| Formula | Space group | Case | Method | Remark | Result |
|---|---|---|---|---|---|
| AlN (wurtzite), Sc content 41.7% of all cation sites, Sc in alternate (0001) layers only | - | stress-free, Al28Sc20N48 cell, single domain | DFT (r2SCAN) | - | stress-form piezoelectric constant (e33) 1.87 C/m²; stress-form piezoelectric constant (e31) -0.57 C/m²; stress-form piezoelectric constant (e15) -0.29 C/m²; effective piezoelectric stress coefficient e31,f of a clamped film -1.67 C/m² |
| uncharged aqueous species [Pb(OH)₂(H₂O)₂] | - | distorted seesaw, singlet | ωB97M-V/SMD//B3LYP-D4 with no outer waters | - | lead–hydroxo Wiberg bond order (WBO) 0.56; lowest Pb–OH2 Wiberg bond index 0.15; Pb–H₂O Wiberg bond order (highest value) 0.16 |
| Pca2₁ ZrO₂ with 6.25% Ga on cation sites, compensated by vacancies on 1.56% of O sites | - | stress-free, one quasi-random Zr30Ga2O63 cell, uniform polarization reversal through the tetragonal structure | r2SCAN+rVV10 | not checked against measurements; the reversed state isn't stable | energy barrier to attain the tetragonal phase 9.7 meV per formula unit |
| wurtzite CoO(0001) with 5.7 bridging OH per nm² (a model of cobalt's native oxide) | - | reaction aniline → NHPh* + H* (by N-H scission), 1.40 nm² cell | r2SCAN+rVV10 | - | Bader atomic charge of the Co atom taking part in the reaction, at the transition state 1.24 e; Bader atomic charge of the O atom taking part in the reaction, at the transition state -1.21 e; Bader atomic charge of the N atom taking part in the reaction, at the transition state -1.22 e; Bader atomic charge of the H atom taking part in the reaction, at the transition state 0.65 e |
| amorphous HfO2 with 6.7 F per nm² | - | reaction Hf* + F* + HBr(g) → HfBr* + HF(g) at a top Hf atom (originally bonded to 5 F and 1 O), 1.19 nm² cell | ωB97M-V//r2SCAN+rVV10 | not checked against measurements; one patch of a glass that a learned potential made; the surface is metastable, as it has a lower form | ΔE_rxn for the ligand-uptake step 0.10 eV |
| GaN:Se (P6_3mc, N_Se = 6.1×10²⁰ cm⁻³, substitutional on 1.39% of the N sublattice) | - | periodic array of neutral dopants, at the undoped r2SCAN lattice, no spin-orbit coupling | DFT (r2SCAN) | not checked against measurements | EF − EC 0.961 eV |
| gas-phase reaction InMe2Cl + HF → InMeFCl + CH4 | - | - | PBE0-D3(BJ) | not checked against measurements; the barrier from the reactants' complex may be much higher | single-step enthalpy of the transition state relative to separated reactants at 298 K 22.8 kJ/mol; ΔS‡ (298 K, 1 bar), one step, relative to separated reactants -131 J/(mol K) |
| EtI adsorbed on bare Co(0001) | - | coverage 1.19 per nm², intact | r2SCAN+rVV10 | this method missed its lab check; at best metastable, as a reacted form is lower in r2SCAN+rVV10 | binding energy to the surface (negative if bound) -1.21 eV |
| Ru(0001) surface with a 1/4 ML p(2×2) oxygen adlayer in hcp hollow sites | - | Cl atom (bonded to 3 Ru of the surface) of reacted BCl3 (split into BCl2 (on O and Ru) and Cl (on Ru)), coverage 0.99 per nm² | PBEsol ΔSCF on r2SCAN+rVV10 geometries | not checked against measurements; other products may be lower | ΔBE(Cl 2p3/2) vs. Cl bonded to B in BCl₃(g) (adsorbate-free surface work function Φ added) -2.66 eV |
| gas-phase reaction Ti(NiPr2)4 → Ti(NHiPr)(NiPr2)3 + propene | - | - | ωB97M-V//PBE0-D3(BJ) | not checked against measurements | 298 K reaction enthalpy 12.3 kJ/mol; ΔG (298 K, 1 bar) -55 kJ/mol; ΔG (500 K, 1 bar) -100 kJ/mol; ΔG (700 K, 1 bar) -144 kJ/mol |
| fragmentation of surface-bound Al(N(CH₃)₂)(Cp) into the adsorbates Al(Cp) and N(CH₃)₂ on Al₃Sc(111) terminated by aluminum and scandium | - | - | harmonic transition-state theory on r2SCAN+rVV10//rev-vdW-DF2 | the same calculation in rev-vdW-DF2 missed its lab check on barriers | log10 of the forward rate constant in s⁻¹ at 200 °C 5.1; log10 of the forward rate constant in s⁻¹ at 300 °C 6.6; log10 of the forward rate constant in s⁻¹ at 400 °C 7.7; lg(k_rev/s⁻¹) at 300 °C, site-normalised, unit coverages 7.5 |
| N vacancy at the 180° domain wall on (101̄0) in wurtzite GaN | - | the zigzag inversion boundary IDB*, charge +1, one defect per 99 Å² of wall | LDA on r2SCAN+rVV10 geometries | not checked against measurements; uncorrected for its images' field, which can attract the wall | Eb to the domain wall (positive if attractive) 0.251 eV; energy difference between the two domains (absolute value) 0.000 eV |
| hydrogenated amorphous silicon carbonitride (SiCN:H) with 39% H (modelled as Si36N22C28H54) | - | reaction Si-C + H2 → Si-H + H-C of one molecule with one Si-C bond, at one 1.95 Å bond picked for a low transition state, with the attacked Si bonded to 2 N and 2 C, and the leaving C to 1 H and 3 Si at angles of 85°, 108° and 122° to the bond | PBE0-D3(BJ) on r2SCAN+rVV10 geometries | the glass is a bond-switching model | calculated gamma-point energy gap of the simulation cell before exposure to the molecule 5.46 eV; calculated zone-center band gap of the supercell with the intact molecule next to the reaction site 5.49 eV; calculated electronic gap of the cell at k = 0 in the transition state (TS) 4.16 eV; calculated Γ-point electronic gap of the cell in the reaction's final state 5.67 eV |
| the reaction TiCpCl* → Ti(Cp)* + Cl* on N/Ti-terminated TiN(100) | - | - | r2SCAN+rVV10//rev-vdW-DF2 | this method puts whole depositions too far uphill | reaction energy relative to isolated adsorbed species, without coadsorbate interactions 1.13 eV |
| clean W(110) | - | reaction [CH3O3S]* + HfCl4 → Cl* + [CH3O3S]HfCl3* at a full inhibitor layer of methanesulfonic acid (bound by MeSO3H → CH3SO3* + ½ H2; 6.1 per nm²), less one molecule per cell,, 1.48 nm² cell | rev-vdW-DF2//r2SCAN+rVV10 | not checked against measurements | ΔE_rxn (separated reactants → adsorbed products) -0.43 eV |
| cubic Y₂O₃ | Ia3̄, no. 206 | interstitial H atom, in the lowest form on its migration path | hybrid DFT (HSE06) | not checked against measurements | P_min (q = +1, EF at VBM), lowest principal value of the elastic dipole tensor Pij (P > 0 for expansion) 0.2 eV; intermediate principal value of the elastic dipole tensor (positive = expansive) for charge state +1, Fermi level at the VBM 2.4 eV; highest elastic dipole principal value for the defect with charge +1, Fermi level at the top of the valence band (expansion positive) 4.8 eV |
| isolated neutral V–Ge diatomic system | - | lowest electronic state found, spin-unrestricted | scalar-relativistic r2SCAN | - | ⟨S²⟩(R = 1.2 Å) 3.79; ⟨S²⟩(R = 1.3 Å) 3.80; ⟨S²⟩(R = 1.4 Å) 3.80; ⟨S²⟩(R = 1.5 Å) 3.80; ⟨S²⟩(R = 1.6 Å) 3.82; ⟨S²⟩(R = 1.8 Å) 3.97 |
| β-Si₃N₄(0001) (6.0 NH₂/nm², 6.0 NH/nm²) | - | C atom (in C6H20N4Ta; bonded to 3 H and N; one of 6 alike) of the adsorbed product of the step N-Ta(NMe2)4* + NH3 → N-Ta(NH2)(NMe2)3* + HNMe2 (earlier: Ta(NMe2)5 binds at N-H and loses NMe2 as HNMe2), coverage 0.67 per nm² | r2SCAN on r2SCAN+rVV10 geometries | the product may have lower forms | ground-state Bader charge of C 0.40 e; net Bader charge of the core-ionized carbon atom, core-hole charge included -0.74 e; Bader electrons gained by the adsorbate upon core-hole creation (overestimates the charge transfer) 0.12; spread of the C 1s initial-state shifts across like atoms (highest minus lowest) 0.37 eV |
| RuCl₂(CO)₃···Si₂H₆ precursor complex on the gas-phase silylation pathway to Ru(SiH₃)Cl(CO)₃ + SiH₃Cl | - | singlet | ωB97X-D3(BJ) | - | S_rel (298 K, 1 bar, separated reactants as zero) -169.1 J/(mol K); r_Ru–H (extra reactant–reactant bond) 1.74 angstrom; Mayer bond order for the additional inter-reactant Ru-H bond 0.37; Hirshfeld charge of the first reactant fragment 0.00 e |
| reaction Cu(iPr-amd)* → Cu* + iPr-amd* on Al-terminated θ-CuAl2(001) precovered with 6.6 CH3 per nm² | - | 1.83 nm² cell, iPr-amd: N,N'-diisopropylacetamidinate | harmonic transition-state theory on RPBE//rev-vdW-DF2 | the surface itself rearranges; the layer rearranges into a higher form than its reference, and a lower one may exist; may be too fast, as any rise to the separated fragments isn't counted | log10 of the forward rate constant in s⁻¹ at 200 °C -0.6; log10 of the forward rate constant in s⁻¹ at 300 °C 1.7; log10 of the forward rate constant in s⁻¹ at 400 °C 3.4; decadic logarithm of the reactive sticking coefficient at 300 °C in the absence of blocking by the layer -18.1 |
| Si(100)(2×1) with two Cl atoms per dimer (one on each Si) | - | etch step (*Si)2(*SiCl)Si• + HF(g) → (*Si)2(*SiCl)SiF + H(g) (the dangling bond taking F from HF), 1.18 nm² cell | r2SCAN+rVV10 | - | zero-point energy correction to the reaction energy from separated reactants to separated products -0.17 eV |
| SiO₂(101) (α-cristobalite, 4.9 single silanols/nm²) | - | band of the C-C stretch of CH3 bonded to C (mixed with the N-C stretch of CH3 bonded to N; 2 modes per cell) at the reacting site after the step O-H* + Hf(NEtMe)4 → O-Hf(NEtMe)3* + HNEtMe, 1.6 nm² cell | r2SCAN+rVV10 | the product may have lower forms | avg. bond length (stretching bonds) 1.521 angstrom; k∥ (Cartesian, interatomic, along the bond) 18.5 eV/Å²; relative weight of the specified vibration in the band 27 % |
| amorphous In-Ga-Zn oxide (In:Ga:Zn = 5:1:6) | - | O atom (neighbours In at 2.08 Å (which has 5 O), Ga at 2.09 Å (5 O), In at 2.12 Å (5 O), Zn at 2.14 Å (5 O)), defect-free, quenched sample 4, 1 eV broadening, energy scale calibrated to ZnO's measured peak | r2SCAN with half a core hole | not checked against measurements; a learned potential made the glass | oxygen K-edge photoabsorption cross section at peak 1 of 3 1.12 Mb; O K-edge absorption cross section at the 2nd of 3 peaks 0.91 Mb; σ_abs at the 3rd of 3 O K-edge peaks 0.45 Mb |
| [Ba(H₂O)₉]²⁺ + C₅H₇O₂⁻ = [Ba(C₅H₇O₂)(H₂O)₆]⁺ + 3 H₂O (aqueous) | - | ligand, in any protonation state: acetylacetonate | ωB97M-V/SMD//B3LYP-D4 with 12 explicit outer waters | this method missed its lab check; the method's mean absolute error on like measurements is 1.8 log units | log stability constant (log₁₀ K) at 25 °C 1.9; standard reaction free energy ΔG° at 25 °C -10.8 kJ/mol |